Calculated properties

- silanol-terminated SiO2(101) in the α-cristobalite structure, αOH = 4.9 OH/nm² (single silanols only), reaction O-MoOCl3* + H2S → O-MoOCl2(SH)* + HCl (co-reactant's ligand exchange; following O-H* + MoOCl4 → O-MoOCl3* + HCl; the grafted Mo is bonded to one O of the surface), 1.63 nm² surface cell: transition-state theory on rev-vdW-DF2//r2SCAN+rVV10 (remark: r2SCAN+rVV10 missed its lab check on barriers; the products lie above the transition state) common logarithm of the barrier-crossing frequency per free site, in s⁻¹, from the gas at 1 Torr and 100 °C 1.0, common logarithm of the barrier-crossing frequency per free site, in s⁻¹, from the gas at 1 Torr and 200 °C 1.1, common logarithm of the barrier-crossing frequency per free site, in s⁻¹, from the gas at 1 Torr and 300 °C 1.2, common logarithm of the barrier-crossing frequency per free site, in s⁻¹, from the gas at 1 Torr and 400 °C 1.3, log10(k/s⁻¹) from the adsorbed state at 100 °C 6.5, log10(k/s⁻¹) from the adsorbed state at 200 °C 7.7
- F-terminated Si(100)-(2×1) (one F per dimer atom), etch step (*Si)2(*SiF)SnF + HF(g) → (*Si)(*SiF)SnF2 + *SiH (HF breaking the Sn-Si back bond; Sn in place of the reacting Si atom), 1.18 nm² surface cell: transition-state theory on HSE06-D3(BJ)//r2SCAN+rVV10 (remark: r2SCAN+rVV10 missed its lab check on barriers) log10 of the elementary-step rate per free surface site in s⁻¹ from the gas at p = 1 Torr and T = 25 °C -16.9, log10 of the elementary-step rate per free surface site in s⁻¹ from the gas at p = 1 Torr and T = 250 °C -8.4, log10 of the elementary-step rate per free surface site in s⁻¹ from the gas at p = 1 Torr and T = 600 °C -3.8, log10(k/s⁻¹) for barrier crossing from the adsorbed state at 25 °C -15.3, log10(k/s⁻¹) for barrier crossing from the adsorbed state at 250 °C -3.2, log10(k/s⁻¹) for barrier crossing from the adsorbed state at 600 °C 3.3
- F-covered monoclinic HfO2(-111), 18.3 F atoms/nm², ligand transfer F* + NbCl5 → Cl* + NbFCl4, which hands Cl to a top Hf atom (originally bonded to 5 F and 3 O), 1.31 nm² surface cell: transition-state theory on RPBE//r2SCAN+rVV10 (remark: r2SCAN+rVV10 missed its lab check on barriers; a higher saddle may lie on the way; the products lie above the transition state; the starting site has a lower form; the surface is metastable, as it has a lower form; this method's largest rise lies between other states) log10 of the gas-surface reaction rate per open site in s⁻¹ at 1 Torr and 150 °C, gas phase as the initial state -24.2, log10 of the gas-surface reaction rate per open site in s⁻¹ at 1 Torr and 250 °C, gas phase as the initial state -19.8, log10 of the gas-surface reaction rate per open site in s⁻¹ at 1 Torr and 350 °C, gas phase as the initial state -16.7
- hydrogen-passivated germanium (110) surface outside the reaction site, reaction H2Se(g) → SeH* + H* (dissociative adsorption) at two bonded surface atoms (bare Ge and bare Ge), 1.36 nm² surface cell: transition-state theory on HSE06-D3(BJ)//r2SCAN+rVV10 with a ωB97M-V cluster correction (remark: r2SCAN+rVV10 missed its lab check on barriers) common logarithm of the barrier-crossing frequency per free site, in s⁻¹, from the gas at 1 Torr and 300 °C 4.3, common logarithm of the barrier-crossing frequency per free site, in s⁻¹, from the gas at 1 Torr and 400 °C 4.0, common logarithm of the barrier-crossing frequency per free site, in s⁻¹, from the gas at 1 Torr and 500 °C 3.7, log10(k/s⁻¹) from the adsorbed state at 300 °C 8.8, log10(k/s⁻¹) from the adsorbed state at 400 °C 9.3, log10(k/s⁻¹) from the adsorbed state at 500 °C 9.7
- otherwise H-covered 4H-SiC(11-20), reaction SiH4(g) → SiH3* + H* (dissociative adsorption; SiH3 goes to the C atom and H to the Si atom) at two bonded surface atoms (bare Si and bare C), 1.07 nm² surface cell: transition-state theory on ωB97M-V//r2SCAN+rVV10 (remark: r2SCAN+rVV10 missed its lab check on barriers) common logarithm of the barrier-crossing frequency per free site, in s⁻¹, from the gas at 1 Torr and 1100 °C 3.1, common logarithm of the barrier-crossing frequency per free site, in s⁻¹, from the gas at 1 Torr and 1350 °C 3.1, common logarithm of the barrier-crossing frequency per free site, in s⁻¹, from the gas at 1 Torr and 1600 °C 3.1, log10(k/s⁻¹) from the adsorbed state at 1100 °C 10.9
- β-Si3N4(0001) surface with 6.0 NH2 and 6.0 NH groups per nm², etch step (*N)SiF3 + PF5(g) → *N(PF4) + SiF4(g) (PF5 breaking the last Si-N back bond; once the site has reacted with 2 HF; the site also has a dative bond), 1.50 nm² surface cell: transition-state theory on ωB97M-V//r2SCAN+rVV10 (remark: r2SCAN+rVV10 missed its lab check on barriers; a higher saddle may lie on the way; other bonds change too; the reference surface relaxed to a lower form) log10 of the gas-surface reaction rate per open site in s⁻¹ at 1 Torr and 25 °C, gas phase as the initial state -24.0, log10 of the gas-surface reaction rate per open site in s⁻¹ at 1 Torr and 250 °C, gas phase as the initial state -13.9, log10 of the gas-surface reaction rate per open site in s⁻¹ at 1 Torr and 600 °C, gas phase as the initial state -8.4, log10(k/s⁻¹) from the adsorbed state at 25 °C -17.2, log10(k/s⁻¹) from the adsorbed state at 250 °C -5.3, log10(k/s⁻¹) from the adsorbed state at 600 °C 1.1
- clean Si0.25Ge0.75(001)-(2×1) strained to Si (−3.0%), reaction AsH3(g) → AsH2* + H* (dissociative adsorption) at the two atoms of one dimer (bare Si and bare Si), 2.36 nm² surface cell: transition-state theory on r2SCAN+rVV10 (remark: this method missed its lab check on barriers; one random arrangement of the alloy) common logarithm of the barrier-crossing frequency per free site, in s⁻¹, from the gas at 1 Torr and 400 °C 4.6, common logarithm of the barrier-crossing frequency per free site, in s⁻¹, from the gas at 1 Torr and 500 °C 4.3, log10(k/s⁻¹) from the adsorbed state at 300 °C 8.0, log10(k/s⁻¹) from the adsorbed state at 400 °C 8.7, log10(k/s⁻¹) from the adsorbed state at 500 °C 9.2
- 2×1-reconstructed Si(001), otherwise H-terminated, reaction SiH2Cl2(g) → SiH2Cl* + Cl* (dissociative adsorption; SiH2Cl goes to the Si atom and Cl to the Ge atom) at neighbouring atoms of two dimers in one row (bare Si and bare Ge), 2.36 nm² surface cell: transition-state theory on r2SCAN+rVV10 (remark: this method missed its lab check on barriers) common logarithm of the barrier-crossing frequency per free site, in s⁻¹, from the gas at 1 Torr and 400 °C 2.2, common logarithm of the barrier-crossing frequency per free site, in s⁻¹, from the gas at 1 Torr and 600 °C 2.0, common logarithm of the barrier-crossing frequency per free site, in s⁻¹, from the gas at 1 Torr and 800 °C 2.0, common logarithm of the barrier-crossing frequency per free site, in s⁻¹, from the gas at 1 Torr and 1000 °C 2.0, log10(k/s⁻¹) from the adsorbed state at 400 °C 10.4, log10(k/s⁻¹) from the adsorbed state at 600 °C 10.7
- ZrF4(-111) in the β phase, ligand transfer F* + SiCl4 → Cl* + SiFCl3, which hands Cl to a top Zr atom (originally bonded to 6 F), 1.80 nm² surface cell: transition-state theory on ωB97M-V//r2SCAN+rVV10 (remark: r2SCAN+rVV10 missed its lab check on barriers) log10 of the gas-surface reaction rate per open site in s⁻¹ at 1 Torr and 150 °C, gas phase as the initial state -6.1, log10 of the gas-surface reaction rate per open site in s⁻¹ at 1 Torr and 250 °C, gas phase as the initial state -4.8, log10 of the gas-surface reaction rate per open site in s⁻¹ at 1 Torr and 350 °C, gas phase as the initial state -4.0, log10(k/s⁻¹) from the adsorbed state at 150 °C -1.1, log10(k/s⁻¹) from the adsorbed state at 250 °C 1.3, log10(k/s⁻¹) from the adsorbed state at 350 °C 2.8
- fluorinated wurtzite ZnO(10-10), with 11.9 F per nm², ligand transfer F* + HI → I* + HF, which hands I to a top Zn atom (originally bonded to 4 F and 1 O), 1.34 nm² cell: transition-state theory on RPBE//r2SCAN+rVV10 (remark: r2SCAN+rVV10 missed its lab check on barriers; the surface is metastable, as it has a lower form) log10 of the gas-surface reaction rate per open site in s⁻¹ at 1 Torr and 150 °C, gas phase as the initial state -4.5, log10 of the gas-surface reaction rate per open site in s⁻¹ at 1 Torr and 250 °C, gas phase as the initial state -3.3, log10 of the gas-surface reaction rate per open site in s⁻¹ at 1 Torr and 350 °C, gas phase as the initial state -2.4
- amorphous InGaZnO4 with 6.9 OH per nm², reaction O-SnBr3* + H2O → O-SnBr2(OH)* + HBr (co-reactant's ligand exchange; following O-H* + SnBr4 → O-SnBr3* + HBr; the grafted Sn is bonded to two O of the surface), 1.16 nm² cell: transition-state theory on r2SCAN+rVV10 (remark: this method missed its lab check on barriers; a lower path may exist; one patch of a glass that a learned potential made; the barrier may be largely the molecule's release from another site; the products lie above the transition state; the saddle may be that of another motion) common logarithm of the barrier-crossing frequency per free site, in s⁻¹, from the gas at 1 Torr and 200 °C -3.4, common logarithm of the barrier-crossing frequency per free site, in s⁻¹, from the gas at 1 Torr and 300 °C -2.3, common logarithm of the barrier-crossing frequency per free site, in s⁻¹, from the gas at 1 Torr and 400 °C -1.5, log10(k/s⁻¹) from the adsorbed state at 100 °C -7.7, log10(k/s⁻¹) from the adsorbed state at 200 °C -3.1, log10(k/s⁻¹) from the adsorbed state at 300 °C -0.1
- AlN(10-10) with Al-NH2 and N-H surface groups, one on each top Al and N atom, reaction N-AlCl2* + N2H4 → N-AlCl(NHNH2)* + HCl (co-reactant's ligand exchange; following N-H* + AlCl3 → N-AlCl2* + HCl; the grafted Al is bonded to one N and two NH2 of the surface), 0.93 nm² surface cell: transition-state theory on r2SCAN+rVV10 (remark: this method missed its lab check on barriers; a higher saddle may lie on the way; the products lie above the transition state) common logarithm of the barrier-crossing frequency per free site, in s⁻¹, from the gas at 1 Torr and 100 °C -3.2, common logarithm of the barrier-crossing frequency per free site, in s⁻¹, from the gas at 1 Torr and 200 °C -2.4, common logarithm of the barrier-crossing frequency per free site, in s⁻¹, from the gas at 1 Torr and 300 °C -1.9, common logarithm of the barrier-crossing frequency per free site, in s⁻¹, from the gas at 1 Torr and 400 °C -1.5, log10(k/s⁻¹) from the adsorbed state at 100 °C -0.4, log10(k/s⁻¹) from the adsorbed state at 200 °C 2.2